[ωB97M-V/SMD//B3LYP-D4] reaction in water in which H2O2, acting with HF, oxidizes the Ge–Si bond of Ge(OH)3-SiH3 (a molecular model of SiGe), microsolvated by 3 additional waters, 1 M etchant with its components preassociated, oxidation via a stepwise route (remark: this method missed its lab check): ΔG of the product complex vs. separated reactants (25 °C) = -430.8 kJ mol⁻¹
[ωB97M-V/C-PCM//B3LYP-D4] Sn–O bond cleavage by HF in the tin silicate cluster model SnF3-OSi(OH)3 in aqueous solution, with 3 extra explicit water molecules and 1 M etchant, route where the new group first attaches to the metal (remark: this method missed its lab check; includes the metal's uptake of water; the metal may hold too few waters; forms with a further bridge, which can be much lower, were left out): ΔG of the product complex vs. separated reactants (25 °C) = -128.4 kJ mol⁻¹
[ωB97M-V/SMD//B3LYP-D4] In-O bond cleavage of the In silicate cluster model In(OH)2(H2O)-OSi(OH)3 by acid hydrolysis with H3O⁺ in water, 3 additional explicit water molecules, 1 M etchant, hydrolysis (remark: this method missed its lab check; includes the metal's uptake of water; the metal may hold too few waters; forms with a further bridge, which can be much lower, were left out): ΔG of the product complex vs. separated reactants (25 °C) = -44.7 kJ mol⁻¹
[ωB97M-V/C-PCM//B3LYP-D4] aqueous-phase scission of the silicon–germanium bond in Si(OH)F2-GeH3 (a molecular model for SiGe) by the OH⁻ ion, 3 added explicit waters, c(etchant) = 1 mol/L, along the associative path (remark: this method missed its lab check): ΔG of the product complex vs. separated reactants (25 °C) = -152.1 kJ mol⁻¹
[r²SCAN-D4/SMD//B3LYP-D4] the aqueous cleavage of the B-N bond of B(NH2)2-NHB(NH2)2 (a cluster model of boron nitride) by HF2⁻, 3 further explicit waters, etchant at 1 mol/L, associative path (remark: this method missed its lab check): ΔG of the product complex vs. separated reactants (25 °C) = -18.3 kJ mol⁻¹
[ωB97M-V/SMD//B3LYP-D4] acid hydrolysis of the Si–N bond in the SiCN cluster model SiF3-NHSi(CH3)3 by aqueous H3O⁺, 3 added explicit waters, c(etchant) = 1 mol/L, along the associative path (remark: this method missed its lab check; probably too high, as the hydronium must stay beside the bond): ΔG of the product complex vs. separated reactants (25 °C) = -39.3 kJ mol⁻¹
[ωB97M-V/SMD//B3LYP-D4] the aqueous cleavage of the Si-C bond of Si(OH)F2-CH2SiH3 (a cluster model of SiC or SiCO) by two HF, 3 further explicit waters, etchant at 1 mol/L, its parts already together, associative path (remark: this method missed its lab check): ΔG of the product complex vs. separated reactants (25 °C) = -89.6 kJ mol⁻¹
[ωB97M-V/C-PCM//B3LYP-D4] reaction Si(OH)3-OH + HF + H3O⁺ (Si–O cleavage, aq), microsolvated by 3 additional H2O, c(preassociated etchant) = 1 mol/L, associative path (remark: this method missed its lab check): ΔG of the product complex vs. separated reactants (25 °C) = -12.6 kJ mol⁻¹